Relaxed structures from a DFT study of these cases:
- N on C's site with added H near the interface of nitrided SiO2 on the polar faces of 4H-SiC
- N on C's site near the interface of nitrided SiO2 on the polar faces of 4H-SiC

They can include metastable forms and reference structures, such as a clean host or a free molecule. Learned potentials proposed many of the starting structures, and made any amorphous part.

A periodic cell (C82H4N14O62Si122, charge +1, net moment 1 μB), relaxed in r2SCAN:
284
Lattice="11.0972 0 0 -0.4268 11.089 0 -0.4669 -0.38 26.8402" pbc="T T T"
C 7.966 0.714 0.538
C 2.008 2.072 0.712
C 3.269 7.301 0.697
C 0.192 7.963 0.684
C 10.111 2.953 0.788
C 6.326 6.526 0.755
N 4.985 1.388 0.926
C 1.199 5.075 0.857
N 8.359 8.801 0.891
N 5.387 9.58 0.872
N 2.432 10.263 0.949
N 10.526 10.985 0.898
N 7.076 3.619 0.97
N 4.174 4.294 0.978
N 9.234 5.838 1.007
Si 7.086 10.022 1.248
Si 9.706 1.15 1.292
Si 6.663 1.913 1.342
Si 5.011 7.864 1.275
Si 1.976 8.564 1.331
Si 10.031 9.303 1.29
Si 1.558 0.339 1.352
Si 3.738 2.598 1.357
Si 0.745 3.35 1.408
Si 8.759 4.149 1.42
Si 5.825 4.788 1.432
Si 2.927 5.528 1.423
Si 8.033 7.089 1.4
Si 4.121 10.77 1.36
Si -0.174 6.265 1.458
C 9.656 1.149 3.199
C 6.688 1.867 3.239
C 4.978 7.784 3.199
C 1.976 8.512 3.238
C 10.112 9.255 3.214
C 7.111 10.041 3.186
C 1.555 0.396 3.254
C 3.693 2.6 3.263
C 0.726 3.357 3.278
C 8.812 4.102 3.292
C 5.839 4.838 3.302
C 2.865 5.576 3.295
C -0.135 6.305 3.314
C 7.965 7.07 3.279
C 4.123 10.745 3.257
Si 0.265 1.634 3.847
Si 8.819 10.502 3.835
Si 6.26 0.151 3.876
Si 3.267 0.88 3.888
Si 8.382 2.369 3.876
Si 5.408 3.1 3.893
Si 2.434 3.842 3.902
Si 10.526 4.581 3.909
Si 7.539 5.342 3.915
Si 4.568 6.073 3.901
Si 1.575 6.798 3.905
Si 9.675 7.553 3.9
Si 6.684 8.309 3.856
Si 3.697 9.014 3.863
Si 0.707 9.754 3.87
C 0.247 1.654 5.735
C 8.822 10.496 5.748
C 6.258 0.144 5.784
C 3.257 0.876 5.813
C 8.381 2.369 5.775
C 5.411 3.099 5.787
C 2.427 3.843 5.791
C 10.525 4.595 5.793
C 7.541 5.337 5.801
C 4.568 6.068 5.793
C 1.576 6.804 5.802
C 9.678 7.555 5.792
C 6.686 8.29 5.77
C 3.704 9.006 5.779
C 0.719 9.765 5.8
Si 1.511 0.436 6.293
Si 9.649 1.133 6.371
Si 6.683 1.867 6.413
Si 3.71 2.61 6.401
Si 0.707 3.371 6.384
Si 8.813 4.099 6.399
Si 5.839 4.828 6.417
Si 2.866 5.568 6.41
Si -0.14 6.324 6.409
Si 7.97 7.059 6.414
Si 4.992 7.782 6.417
Si 2.011 8.52 6.425
Si 10.103 9.273 6.402
Si 7.119 10.003 6.4
Si 4.13 10.722 6.415
N 1.296 0.641 8.12
C 9.639 1.136 8.258
C 6.682 1.862 8.308
C 3.705 2.567 8.283
C 0.701 3.382 8.273
C 8.811 4.101 8.275
C 5.841 4.809 8.31
C 2.882 5.525 8.292
C -0.136 6.329 8.29
C 7.991 7.05 8.312
C 5.009 7.758 8.314
C 2.035 8.432 8.326
C 10.153 9.289 8.301
C 7.161 9.988 8.298
C 4.216 10.697 8.316
H 2.03 -0.07 8.488
Si 10.877 -0.067 8.92
Si 7.958 0.633 8.936
Si 1.989 2.178 8.87
Si 10.067 2.861 8.865
Si 7.123 3.588 8.939
Si 1.155 5.118 8.893
Si 9.269 5.81 8.936
Si 6.285 6.532 8.95
Si 8.434 8.772 8.945
Si 4.99 1.346 8.954
Si 4.143 4.303 8.952
Si 3.319 7.215 8.968
Si 0.31 8.026 8.968
Si 5.482 9.464 8.958
Si 2.751 9.925 9.141
C 2.042 2.035 10.712
C 10.088 2.832 10.713
C -0.085 -0.1 10.806
C 7.998 0.622 10.834
C 5 1.34 10.846
C 7.144 3.584 10.833
C 1.173 5.093 10.754
C 9.282 5.793 10.838
C 6.289 6.528 10.845
C 8.437 8.77 10.837
C 4.153 4.302 10.859
C 3.3 7.237 10.877
C 0.303 8.008 10.873
C 5.445 9.463 10.861
C 2.48 10.171 10.954
Si 0.731 3.322 11.155
Si 9.719 1.141 11.44
Si 8.869 4.058 11.447
Si 8.003 7.036 11.448
Si 1.612 0.369 11.497
Si 6.711 1.861 11.456
Si 3.713 2.576 11.465
Si 5.874 4.806 11.489
Si 2.855 5.512 11.508
Si -0.112 6.262 11.503
Si 5.006 7.73 11.513
Si 2.007 8.442 11.546
Si 10.139 9.269 11.481
Si 7.145 9.987 11.475
Si 4.192 10.704 11.522
C 0.754 3.307 12.877
C 9.742 1.156 13.333
C 6.699 1.869 13.322
C 8.013 7.046 13.309
C 3.698 2.588 13.372
C 8.915 4.037 13.361
C 5.916 4.816 13.399
C 2.838 5.481 13.442
C 4.986 7.706 13.431
C 1.986 8.453 13.41
C 10.133 9.303 13.388
C 7.131 9.996 13.359
C 4.167 10.693 13.394
C 1.612 0.395 13.488
C -0.113 6.236 13.454
Si 0.375 1.819 13.903
Si 8.422 2.347 13.935
Si 2.227 3.715 13.901
Si -0.36 4.364 13.909
Si 7.675 5.318 13.937
Si 6.282 0.148 13.98
Si 3.353 0.871 14.025
Si 5.436 3.113 14.003
Si 9.691 7.571 13.97
Si 6.718 8.249 13.991
Si 3.705 8.961 13.963
Si 8.824 10.542 13.961
Si 4.566 5.946 14.07
Si 1.58 6.706 14.116
Si 0.735 9.723 14.09
C 0.747 3.277 15.2
O 7.963 5.444 15.548
H 6.728 8.243 15.471
O 3.654 0.959 15.647
O 8.414 2.185 15.572
O 3.505 8.922 15.583
O 8.579 10.738 15.593
N 6.326 0.407 15.716
O 4.563 5.672 15.706
N 9.515 7.772 15.677
N 5.385 3.096 15.76
N 0.751 9.416 15.834
N 1.644 6.776 15.886
Si 7.949 0.754 16.218
Si 5.073 1.459 16.317
H 0.729 3.25 16.288
Si 2.146 8.42 16.321
Si 8.995 6.315 16.446
Si 5.021 4.489 16.748
O 10.366 5.436 16.708
Si -0.614 8.771 16.717
Si 0.616 6.243 17.203
O 6.133 5.167 17.723
O 0.035 7.676 17.736
O 7.943 0.876 17.794
O 3.916 3.926 17.833
O 8.226 6.773 17.76
O 2.6 8.401 17.845
O 9.765 9.688 17.837
O 4.918 1.519 17.929
Si 6.876 6.351 18.535
O 1.161 5.646 18.628
O 5.954 7.676 18.69
O 0.277 0.649 18.838
Si 3.995 2.59 18.766
O 2.516 1.981 18.969
Si 10.01 10.466 19.232
Si 7.625 0.383 19.295
O 6.027 10.344 19.32
Si 2.471 8.849 19.38
O 2.071 10.415 19.371
Si 1.721 0.735 19.577
Si 5.538 8.839 19.744
O 9 -0.259 19.807
O 7.435 5.817 19.945
Si 0.682 6.372 20.044
O 3.951 8.779 20.012
O 10.141 6.219 20.127
O 1.433 7.831 20.11
O 7.412 1.732 20.153
O 4.62 2.824 20.227
O -0.375 9.8 20.567
Si 8.803 5.525 20.763
O 8.923 3.897 20.874
O 6.24 8.45 21.14
O 1.421 0.855 21.179
Si 7.916 2.714 21.353
O 1.191 5.644 21.404
Si 5.12 2.626 21.748
Si 0.205 10.666 21.835
O 6.543 3.387 21.916
O 5.417 1.078 22.149
O 8.567 6.145 22.228
O 7.576 10.442 22.169
O 8.652 1.845 22.511
Si 6.595 9.212 22.503
O 10.518 0.041 22.775
O 3.978 3.133 22.76
O 1.252 9.896 22.806
Si 8.966 0.333 23.005
Si 1.289 5.787 23.005
O 5.287 9.807 23.239
O 2.346 6.927 23.448
Si 5.261 0.237 23.523
Si 7.717 6.622 23.494
O 7.325 8.175 23.46
O 1.82 4.381 23.572
O 6.383 5.717 23.667
O -0.104 6.143 23.735
O 3.703 0.229 23.872
Si 3.178 3.669 24.046
Si 2.023 10.359 24.161
O 8.62 0.02 24.576
O 4.58 7.327 24.721
O 6.125 0.867 24.767
O 4.191 4.687 24.795
Si 5.288 5.869 24.832
O 8.621 6.546 24.814
Si 2.981 7.532 24.795
O 2.56 9.065 24.946
O 1.49 0.135 25.129
O 2.643 2.537 25.075
Si 10.113 6.064 25.088
O -0.068 2.169 25.203
O 8.248 2.38 25.344
Si 7.585 0.874 25.498
O 9.969 4.482 25.459
Si 1.41 1.66 25.67
Si 9.716 2.923 25.805
O 2.505 6.709 26.124
O -0.302 7.159 26.119
O 6.128 5.866 26.211
H 0.781 4.709 26.607

A periodic cell (C82H4N14O62Si122, charge +1, net moment 1 μB), relaxed in r2SCAN:
284
Lattice="11.0972 0 0 -0.4268 11.089 0 -0.4669 -0.38 26.8402" pbc="T T T"
C 8.007 0.706 0.545
C 2.046 2.064 0.711
C 6.363 6.521 0.748
C 3.305 7.294 0.69
C 0.228 7.952 0.685
C 10.149 2.943 0.796
N 5.027 1.384 0.917
C 1.235 5.061 0.866
N 8.399 8.792 0.888
N 5.431 9.57 0.858
N 2.471 10.255 0.941
N 10.566 10.975 0.902
N 7.116 3.614 0.97
N 4.215 4.294 0.965
N 9.271 5.828 1.008
Si 7.127 10.013 1.245
Si 9.749 1.141 1.303
Si 6.704 1.908 1.342
Si 3.779 2.598 1.343
Si 5.049 7.857 1.266
Si 2.013 8.557 1.326
Si 10.069 9.293 1.292
Si 4.165 10.762 1.344
Si 1.599 0.33 1.351
Si 0.783 3.334 1.421
Si 8.798 4.14 1.425
Si 5.864 4.785 1.425
Si 2.965 5.522 1.418
Si 8.07 7.081 1.397
Si -0.138 6.253 1.462
C 9.708 1.137 3.219
C 6.734 1.862 3.237
C 3.739 2.605 3.243
C 5.014 7.778 3.191
C 2.012 8.505 3.232
C 10.149 9.244 3.217
C 7.153 10.031 3.182
C 4.172 10.736 3.234
C 1.606 0.385 3.252
C 0.765 3.336 3.296
C 8.852 4.092 3.297
C 5.878 4.837 3.295
C 2.902 5.57 3.291
C -0.099 6.292 3.318
C 8.001 7.062 3.277
Si 8.858 10.489 3.842
Si 6.305 0.145 3.864
Si 3.33 0.882 3.854
Si 0.323 1.607 3.88
Si 8.429 2.358 3.884
Si 5.453 3.099 3.883
Si 2.475 3.836 3.901
Si 10.566 4.566 3.918
Si 7.578 5.333 3.914
Si 4.604 6.069 3.896
Si 1.61 6.792 3.902
Si 9.71 7.542 3.902
Si 6.719 8.301 3.852
Si 3.733 9.011 3.851
Si 0.744 9.746 3.869
C 3.356 0.893 5.745
C 6.308 0.143 5.771
C 0.334 1.6 5.802
C 8.437 2.353 5.782
C 5.462 3.105 5.775
C 2.467 3.841 5.791
C 10.567 4.571 5.803
C 7.578 5.327 5.799
C 4.596 6.068 5.789
C 1.602 6.799 5.798
C 9.707 7.543 5.795
C 6.711 8.284 5.767
C 3.731 9.011 5.767
C 0.752 9.758 5.798
C 8.854 10.48 5.757
Si 1.673 0.396 6.295
Si 9.701 1.103 6.393
Si 6.727 1.866 6.405
Si 3.765 2.624 6.386
Si 0.755 3.342 6.398
Si 8.851 4.086 6.405
Si 5.872 4.833 6.413
Si 2.892 5.572 6.407
Si -0.113 6.308 6.409
Si 7.992 7.05 6.414
Si 5.011 7.786 6.41
Si 2.029 8.518 6.412
Si 10.126 9.264 6.411
Si 7.144 9.996 6.401
Si 4.184 10.732 6.388
N 1.961 0.471 8.123
C 9.616 1.121 8.272
C 6.693 1.877 8.299
C 3.771 2.637 8.273
C 0.746 3.305 8.283
C 8.838 4.085 8.282
C 5.857 4.826 8.305
C 2.878 5.572 8.291
C -0.127 6.306 8.291
C 7.967 7.021 8.31
C 4.991 7.778 8.308
C 1.998 8.546 8.315
C 10.073 9.201 8.306
C 7.128 9.986 8.301
C 4.189 10.733 8.294
H 0.977 0.215 8.486
Si 7.933 0.635 8.943
Si 5.01 1.382 8.937
Si 2.109 2.152 8.873
Si 10.086 2.827 8.88
Si 7.134 3.598 8.939
Si 4.162 4.351 8.947
Si 1.168 5.093 8.895
Si 9.267 5.8 8.939
Si 6.266 6.539 8.947
Si 5.437 9.486 8.947
Si 2.534 10.221 8.94
Si 3.287 7.288 8.959
Si 0.286 8.022 8.966
Si 8.374 8.73 8.951
Si 10.117 10.858 9.117
C 2.025 2.048 10.713
C 10.07 2.823 10.727
C 7.96 0.632 10.843
C 4.981 1.368 10.829
C 7.128 3.596 10.835
C 1.155 5.099 10.754
C 9.262 5.796 10.842
C 6.26 6.539 10.844
C 8.39 8.763 10.847
C 5.399 9.482 10.847
C 2.403 10.241 10.83
C -0.178 -0.118 10.921
C 4.135 4.325 10.855
C 3.266 7.271 10.862
C 0.262 8.018 10.87
Si 0.715 3.327 11.153
Si 1.562 0.387 11.497
Si 9.663 1.152 11.494
Si 6.682 1.877 11.458
Si 3.694 2.595 11.463
Si 8.852 4.061 11.453
Si 5.853 4.818 11.492
Si 2.834 5.538 11.498
Si -0.132 6.269 11.502
Si 7.972 7.033 11.457
Si 4.973 7.748 11.503
Si 1.969 8.494 11.488
Si 10.082 9.247 11.534
Si 7.101 9.994 11.474
Si 4.131 10.731 11.464
C 0.728 3.315 12.877
C 6.667 1.883 13.323
C 7.983 7.05 13.32
C 4.12 10.71 13.349
C 9.703 1.172 13.375
C 3.672 2.605 13.367
C 8.889 4.044 13.371
C 5.891 4.827 13.403
C 2.814 5.5 13.432
C 4.954 7.72 13.422
C 1.955 8.488 13.369
C 10.092 9.297 13.422
C 7.093 10.004 13.357
C 1.575 0.408 13.485
C -0.138 6.246 13.453
Si 0.346 1.834 13.913
Si 2.203 3.731 13.896
Si -0.382 4.375 13.909
Si 7.65 5.324 13.947
Si 3.67 8.981 13.936
Si 6.237 0.158 13.961
Si 3.317 0.884 14.009
Si 8.384 2.361 13.96
Si 5.404 3.126 14.003
Si 9.661 7.568 13.988
Si 6.683 8.257 13.99
Si 8.783 10.547 13.978
Si 4.539 5.96 14.069
Si 1.558 6.731 14.094
Si 0.704 9.736 14.087
C 0.731 3.293 15.201
H 6.691 8.25 15.47
O 3.616 0.967 15.632
O 8.358 2.192 15.595
O 7.948 5.442 15.558
O 3.474 8.949 15.556
O 8.526 10.734 15.607
N 6.276 0.406 15.702
O 4.54 5.681 15.707
N 9.492 7.766 15.694
N 5.349 3.103 15.759
N 0.727 9.426 15.83
N 1.631 6.798 15.868
Si 7.895 0.75 16.222
Si 5.032 1.463 16.307
H 0.716 3.27 16.289
Si 2.129 8.44 16.312
Si 8.983 6.307 16.458
O 10.363 5.437 16.706
Si -0.63 8.771 16.719
Si 4.999 4.498 16.75
Si 0.614 6.251 17.191
O 6.118 5.17 17.722
O 0.033 7.681 17.734
O 7.888 0.861 17.797
O 3.904 3.933 17.845
O 8.224 6.757 17.779
O 2.595 8.425 17.834
O 9.753 9.686 17.842
O 4.885 1.515 17.92
Si 6.871 6.339 18.548
O 1.168 5.652 18.612
O 5.957 7.668 18.71
O 0.281 0.644 18.834
Si 3.987 2.593 18.772
O 2.505 1.995 18.986
Si 10.009 10.467 19.233
Si 7.613 0.378 19.307
Si 2.468 8.853 19.375
O 6.021 10.333 19.354
O 2.078 10.422 19.384
Si 1.719 0.738 19.584
O 9.002 -0.246 19.805
Si 5.533 8.826 19.766
O 7.433 5.794 19.953
Si 0.686 6.369 20.033
O 3.943 8.764 20.014
O 10.146 6.205 20.116
O 1.428 7.833 20.098
O 7.41 1.731 20.16
O 4.634 2.809 20.226
O -0.376 9.8 20.568
Si 8.811 5.514 20.762
O 8.935 3.887 20.882
O 1.413 0.859 21.183
O 6.225 8.433 21.166
Si 7.925 2.707 21.359
O 1.202 5.644 21.393
Si 5.135 2.615 21.748
Si 0.212 10.662 21.837
O 6.554 3.383 21.922
O 5.44 1.07 22.159
O 8.588 6.146 22.224
O 7.591 10.424 22.166
O 8.661 1.831 22.512
Si 6.607 9.201 22.519
O 10.528 0.026 22.786
O 3.988 3.12 22.754
O 1.271 9.896 22.8
Si 8.975 0.319 23.005
Si 1.307 5.781 22.996
O 5.312 9.807 23.268
O 2.367 6.918 23.439
Si 5.284 0.238 23.538
Si 7.741 6.613 23.496
O 7.348 8.167 23.471
O 1.838 4.374 23.561
O 6.408 5.707 23.662
O -0.083 6.137 23.732
O 3.723 0.227 23.877
Si 3.195 3.664 24.039
Si 2.044 10.353 24.157
O 8.629 0.006 24.575
O 4.603 7.318 24.71
O 6.146 0.873 24.782
O 4.212 4.681 24.784
Si 5.311 5.861 24.825
O 8.646 6.529 24.815
Si 3.005 7.523 24.786
O 2.581 9.056 24.936
O 1.513 0.126 25.129
O 2.664 2.534 25.073
Si 10.14 6.054 25.089
O -0.041 2.157 25.204
O 8.282 2.371 25.35
Si 7.611 0.869 25.505
O 10.004 4.471 25.464
Si 1.437 1.651 25.67
Si 9.749 2.913 25.811
O 2.532 6.702 26.119
O -0.274 7.148 26.119
O 6.154 5.858 26.203
H 0.808 4.684 26.615

A periodic cell (C82H4N14O62Si122, charge +2), relaxed in HSE06:
284
Lattice="11.0972 0 0 -0.4268 11.089 0 -0.4669 -0.38 26.8402" pbc="T T T"
C 7.987 0.71 0.558
C 2.028 2.072 0.722
C 6.338 6.52 0.748
C 3.283 7.299 0.695
C 0.195 7.953 0.683
C 10.128 2.948 0.814
N 5.006 1.389 0.942
C 1.212 5.065 0.877
N 8.367 8.796 0.905
N 5.403 9.579 0.885
N 10.54 10.979 0.916
N 7.094 3.615 0.994
N 4.194 4.289 0.992
N 9.24 5.829 1.027
N 2.446 10.257 0.967
Si 1.573 0.341 1.346
Si 9.724 1.146 1.313
Si 5.03 7.86 1.264
Si 1.986 8.561 1.326
Si 10.037 9.297 1.287
Si 7.102 10.022 1.258
Si 6.684 1.91 1.355
Si 3.757 2.597 1.365
Si 0.762 3.338 1.43
Si 8.773 4.141 1.438
Si 5.842 4.785 1.441
Si 2.947 5.519 1.417
Si 8.041 7.084 1.405
Si 4.141 10.774 1.357
Si -0.171 6.252 1.457
C 1.575 0.4 3.249
C 9.682 1.141 3.23
C 5 7.775 3.189
C 10.113 9.246 3.212
C 7.124 10.037 3.196
C 6.709 1.866 3.254
C 3.712 2.599 3.273
C 0.743 3.342 3.308
C 8.828 4.095 3.312
C 5.854 4.836 3.312
C 2.886 5.566 3.292
C -0.132 6.291 3.316
C 7.976 7.064 3.288
C 1.988 8.511 3.262
C 4.143 10.754 3.251
Si 3.749 9.024 3.808
Si 0.689 9.779 3.823
Si 8.828 10.497 3.848
Si 6.28 0.154 3.878
Si 3.283 0.882 3.886
Si 0.294 1.618 3.886
Si 8.404 2.362 3.894
Si 5.427 3.098 3.901
Si 2.452 3.835 3.913
Si 10.54 4.566 3.924
Si 7.554 5.335 3.925
Si 4.585 6.069 3.9
Si 1.579 6.76 3.857
Si 9.682 7.544 3.901
Si 6.7 8.305 3.86
C 3.746 9.026 5.737
C 6.274 0.147 5.785
C 3.28 0.882 5.804
C 0.302 1.613 5.8
C 8.413 2.356 5.791
C 5.431 3.099 5.794
C 2.445 3.85 5.803
C 10.548 4.58 5.809
C 7.555 5.331 5.809
C 4.578 6.071 5.794
C 1.579 6.787 5.767
C 9.684 7.545 5.795
C 6.687 8.288 5.777
C 0.701 9.78 5.762
C 8.833 10.483 5.762
Si 2.018 8.551 5.953
Si 1.582 0.397 6.375
Si 9.681 1.113 6.394
Si 6.707 1.869 6.418
Si 3.729 2.619 6.407
Si 0.735 3.352 6.408
Si 8.829 4.091 6.409
Si 5.852 4.828 6.424
Si 2.887 5.572 6.417
Si -0.145 6.313 6.413
Si 7.97 7.053 6.422
Si 4.998 7.777 6.424
Si 10.095 9.254 6.415
Si 7.12 10.003 6.408
Si 4.147 10.75 6.404
H 1.864 7.982 7.551
N 1.581 0.362 8.271
C 9.706 1.102 8.273
C 6.707 1.863 8.306
C 3.719 2.592 8.285
C 0.735 3.321 8.288
C 8.823 4.09 8.28
C 5.839 4.822 8.312
C 2.869 5.578 8.3
C -0.133 6.312 8.294
C 7.98 7.051 8.315
C 4.978 7.782 8.317
C 10.132 9.269 8.311
C 7.114 10 8.302
C 4.113 10.733 8.299
C 1.978 8.494 8.516
Si 7.982 0.629 8.944
Si 5 1.372 8.945
Si 2.035 2.103 8.898
Si 10.083 2.842 8.875
Si 7.126 3.595 8.944
Si 1.162 5.097 8.908
Si 9.259 5.801 8.944
Si -0.145 -0.111 8.954
Si 4.138 4.33 8.96
Si 6.27 6.547 8.956
Si 3.323 7.25 9.049
Si 0.23 8.001 9.046
Si 8.396 8.779 8.952
Si 5.412 9.494 8.96
Si 2.441 10.249 8.968
C 2.033 2.049 10.733
C 10.077 2.835 10.714
C -0.104 -0.098 10.831
C 7.984 0.633 10.831
C 4.986 1.362 10.829
C 7.13 3.597 10.83
C 1.16 5.108 10.76
C 9.265 5.798 10.839
C 6.268 6.545 10.845
C 8.406 8.783 10.836
C 5.403 9.482 10.85
C 2.405 10.229 10.849
C 4.138 4.324 10.859
C 3.285 7.256 10.915
C 0.251 8.007 10.912
Si 0.72 3.333 11.152
Si 9.7 1.148 11.446
Si 6.695 1.874 11.448
Si 8.856 4.062 11.45
Si 7.984 7.047 11.449
Si 1.58 0.392 11.527
Si 3.702 2.595 11.469
Si 5.86 4.82 11.492
Si 2.838 5.525 11.527
Si -0.136 6.26 11.527
Si 4.991 7.749 11.53
Si 1.972 8.484 11.513
Si 10.099 9.28 11.508
Si 7.11 10.002 11.467
Si 4.137 10.726 11.471
C 0.732 3.321 12.871
C 9.721 1.168 13.332
C 6.675 1.884 13.307
C 7.994 7.06 13.304
C 7.099 10.01 13.343
C 4.126 10.71 13.348
C 3.679 2.608 13.365
C 8.898 4.046 13.357
C 5.9 4.831 13.396
C 2.818 5.493 13.446
C 4.968 7.722 13.435
C 1.96 8.485 13.379
C 10.101 9.318 13.397
C 1.585 0.413 13.488
C -0.135 6.243 13.459
Si 0.35 1.835 13.898
Si 8.397 2.355 13.929
Si 2.204 3.727 13.897
Si -0.379 4.373 13.911
Si 7.662 5.331 13.933
Si 3.677 8.982 13.943
Si 6.246 0.164 13.953
Si 3.329 0.888 14.01
Si 5.415 3.127 14
Si 9.67 7.582 13.974
Si 6.699 8.265 13.988
Si 8.789 10.556 13.959
Si 4.549 5.958 14.075
Si 1.561 6.729 14.105
Si 0.709 9.739 14.085
C 0.727 3.284 15.186
O 7.965 5.455 15.535
H 6.721 8.268 15.465
O 3.631 0.972 15.623
O 8.38 2.189 15.56
O 3.472 8.952 15.556
O 8.534 10.745 15.582
N 6.287 0.419 15.685
O 4.548 5.674 15.703
N 9.497 7.783 15.675
N 5.362 3.107 15.751
N 0.727 9.429 15.815
N 1.632 6.803 15.869
Si 7.907 0.76 16.203
Si 5.044 1.471 16.3
H 0.709 3.252 16.273
Si 2.123 8.446 16.306
Si 8.992 6.321 16.442
O 10.368 5.449 16.683
Si -0.628 8.782 16.709
Si 5.013 4.498 16.751
Si 0.61 6.261 17.189
O 6.131 5.179 17.709
O 0.026 7.687 17.719
O 7.894 0.878 17.774
O 3.922 3.933 17.843
O 8.226 6.767 17.755
O 2.577 8.445 17.826
O 9.774 9.705 17.829
O 4.892 1.521 17.908
Si 6.88 6.349 18.536
O 1.156 5.662 18.61
O 5.966 7.674 18.701
O 0.281 0.661 18.831
Si 3.99 2.59 18.766
O 2.509 1.993 18.966
Si 10.012 10.484 19.225
Si 7.614 0.382 19.281
O 6.024 10.338 19.318
Si 2.463 8.864 19.369
O 2.07 10.429 19.391
Si 1.718 0.748 19.578
Si 5.533 8.838 19.744
O 8.996 -0.247 19.777
O 7.446 5.806 19.937
Si 0.683 6.38 20.032
O 3.944 8.772 19.986
O 7.409 1.725 20.146
O 10.147 6.207 20.125
O 1.424 7.841 20.087
O 4.62 2.795 20.227
O -0.381 9.829 20.568
Si 8.811 5.509 20.754
O 8.928 3.883 20.86
O 1.412 0.88 21.176
O 6.213 8.463 21.151
Si 7.917 2.707 21.34
O 1.199 5.668 21.397
Si 5.129 2.618 21.745
Si 0.206 10.693 21.833
O 6.547 3.385 21.899
O 5.433 1.08 22.176
O 8.574 6.117 22.224
O 7.608 10.425 22.165
O 8.642 1.841 22.507
Si 6.612 9.213 22.505
O 10.528 0.062 22.784
O 3.995 3.132 22.76
O 1.257 9.93 22.806
Si 8.972 0.336 23
Si 1.302 5.784 22.996
O 5.331 9.819 23.274
O 7.347 8.162 23.442
Si 5.283 0.241 23.546
O 1.836 4.375 23.544
Si 7.731 6.611 23.484
O 2.357 6.916 23.46
O 6.392 5.721 23.678
O -0.082 6.129 23.752
O 3.727 0.218 23.898
Si 3.19 3.673 24.033
Si 2.032 10.366 24.161
O 8.624 0.028 24.573
O 4.582 7.327 24.747
O 6.135 0.873 24.799
O 4.191 4.695 24.791
Si 5.293 5.87 24.834
O 8.637 6.537 24.806
Si 2.984 7.533 24.799
O 2.545 9.06 24.943
O 1.514 0.144 25.146
O 2.652 2.554 25.079
Si 10.124 6.059 25.09
O -0.051 2.177 25.229
O 8.269 2.379 25.374
Si 7.602 0.877 25.504
O 9.983 4.485 25.497
Si 1.43 1.67 25.671
Si 9.734 2.924 25.826
O 2.508 6.729 26.144
O -0.304 7.147 26.14
O 6.122 5.854 26.222
H 0.779 4.683 26.627
